Calculated properties

the Boltzmann equation for a metal (on r²SCAN's electron-phonon coupling, with PBEsol's spin-orbit correction) gives Ni5 Ta1 Zn2 in P4/mmm (spin-orbit: if heavy) a resistivity due to phonon scattering at 300 K, calculated with the r2SCAN functional and any correction for spin-orbit interaction of 51.04 micro-ohm cm, a phonon-limited electrical resistivity at 300 K in the lowest-resistivity direction of 39.71 micro-ohm cm, an electrical resistivity anisotropy ratio (max/min) of 1.50, an electron λ_mfp (300 K, r2SCAN, any SOC correction applied) of 4.0 nm, an electron transport relaxation time τ_tr at 300 K (Drude model, r2SCAN, incl. any SOC correction) of 11.3 fs and a r2SCAN resistivity of a square wire of width 8 nm at 300 K, including any spin-orbit correction of 51.3 micro-ohm cm.
the Boltzmann equation for a metal (on r²SCAN's electron-phonon coupling, with PBEsol's spin-orbit correction) gives YHf2N3 in P63/mmc (spin-orbit: if heavy) a resistivity due to phonon scattering at 300 K, calculated with the r2SCAN functional and any correction for spin-orbit interaction of 24.14 micro-ohm cm, a r2SCAN electron-phonon resistivity at 300 K in the lowest-resistivity direction, including any SOC correction of 17.90 micro-ohm cm, a resistivity anisotropy ρ_max/ρ_min (r2SCAN, with any spin-orbit correction) of 1.63, an electron λ_mfp (300 K, r2SCAN, any SOC correction applied) of 7.4 nm, an electron transport relaxation time τ_tr at 300 K (Drude model, r2SCAN, incl. any SOC correction) of 9.0 fs and a r2SCAN resistivity of a square wire of width 8 nm at 300 K, including any spin-orbit correction of 28.3 micro-ohm cm.
phonons alone in r²SCAN, at 300 K predicts that Li1 Pd6 Ti1 in Fm-3m (spin-orbit: if heavy) has a resistivity due to phonon scattering at 300 K, calculated with the r2SCAN functional and any correction for spin-orbit interaction of 22.41 micro-ohm cm and an electron λ_mfp (300 K, r2SCAN, any SOC correction applied) of 6.3 nm.
phonons alone in r²SCAN, at 300 K gives Nb2CuSi2 in P4/mbm (spin-orbit: if heavy) a resistivity due to phonon scattering at 300 K, calculated with the r2SCAN functional and any correction for spin-orbit interaction of 74.54 micro-ohm cm and an electron λ_mfp (300 K, r2SCAN, any SOC correction applied) of 1.8 nm.
phonons alone in r²SCAN, at 300 K predicts that N3 Sc1 Zr2 in P-3m1 (spin-orbit: if heavy) has a resistivity due to phonon scattering at 300 K, calculated with the r2SCAN functional and any correction for spin-orbit interaction of 17.07 micro-ohm cm and an electron λ_mfp (300 K, r2SCAN, any SOC correction applied) of 6.3 nm.
the Boltzmann equation for a metal (on r²SCAN's electron-phonon coupling, with PBEsol's spin-orbit correction) gives As1 Ge2 Na1 Pt1 in I4mm (spin-orbit: if heavy) a resistivity due to phonon scattering at 300 K, calculated with the r2SCAN functional and any correction for spin-orbit interaction of 56.53 micro-ohm cm, a r2SCAN electron-phonon resistivity at 300 K in the lowest-resistivity direction, including any SOC correction of 55.63 micro-ohm cm, a resistivity anisotropy ρ_max/ρ_min (r2SCAN, with any spin-orbit correction) of 1.05, an electron λ_mfp (300 K, r2SCAN, any SOC correction applied) of 4.4 nm, an electron transport relaxation time τ_tr at 300 K (Drude model, r2SCAN, incl. any SOC correction) of 6.1 fs and a r2SCAN resistivity of a square wire of width 8 nm at 300 K, including any spin-orbit correction of 80.5 micro-ohm cm.
the Boltzmann equation for a metal (on r²SCAN's electron-phonon coupling, with PBEsol's spin-orbit correction) predicts that Be2 Na1 Pt3 in P4/mmm (spin-orbit: if heavy) has a resistivity due to phonon scattering at 300 K, calculated with the r2SCAN functional and any correction for spin-orbit interaction of 6.22 micro-ohm cm, a phonon-limited electrical resistivity at 300 K in the lowest-resistivity direction of 4.83 micro-ohm cm, an electrical resistivity anisotropy ratio (max/min) of 3.03, an electron λ_mfp (300 K, r2SCAN, any SOC correction applied) of 19.8 nm, an electron transport relaxation time τ_tr at 300 K (Drude model, r2SCAN, incl. any SOC correction) of 19.6 fs and a r2SCAN resistivity of a square wire of width 8 nm at 300 K, including any spin-orbit correction of 14.9 micro-ohm cm.
phonons alone in r²SCAN, at 300 K predicts that VRu4Ga3 in R-3m (spin-orbit: if heavy) has a resistivity due to phonon scattering at 300 K, calculated with the r2SCAN functional and any correction for spin-orbit interaction of 20.79 micro-ohm cm and an electron λ_mfp (300 K, r2SCAN, any SOC correction applied) of 6.7 nm.
phonons alone in r²SCAN, at 300 K gives As1 S3 Y4 in Pm-3m (spin-orbit: if heavy) a resistivity due to phonon scattering at 300 K, calculated with the r2SCAN functional and any correction for spin-orbit interaction of 23.34 micro-ohm cm and an electron λ_mfp (300 K, r2SCAN, any SOC correction applied) of 5.8 nm.
phonons alone in r²SCAN, at 300 K predicts that La6N5 in P-3m1 (spin-orbit: if heavy) has a resistivity due to phonon scattering at 300 K, calculated with the r2SCAN functional and any correction for spin-orbit interaction of 106.63 micro-ohm cm and an electron λ_mfp (300 K, r2SCAN, any SOC correction applied) of 3.7 nm.
phonons alone in r²SCAN, at 300 K predicts that O1 Zr3 in R-3c (spin-orbit: if heavy) has a resistivity due to phonon scattering at 300 K, calculated with the r2SCAN functional and any correction for spin-orbit interaction of 57.49 micro-ohm cm and an electron λ_mfp (300 K, r2SCAN, any SOC correction applied) of 6.2 nm.
the Boltzmann equation for a metal (on r²SCAN's electron-phonon coupling, with PBEsol's spin-orbit correction) gives B3 Ti1 W1 in Cmcm (spin-orbit: if heavy) a resistivity due to phonon scattering at 300 K, calculated with the r2SCAN functional and any correction for spin-orbit interaction of 15.42 micro-ohm cm, a r2SCAN electron-phonon resistivity at 300 K in the lowest-resistivity direction, including any SOC correction of 14.03 micro-ohm cm, a resistivity anisotropy ρ_max/ρ_min (r2SCAN, with any spin-orbit correction) of 1.33, an electron λ_mfp (300 K, r2SCAN, any SOC correction applied) of 9.0 nm, a τ_Drude(300 K) of 14.1 fs and a r2SCAN resistivity of a square wire of width 8 nm at 300 K, including any spin-orbit correction of 27.2 micro-ohm cm.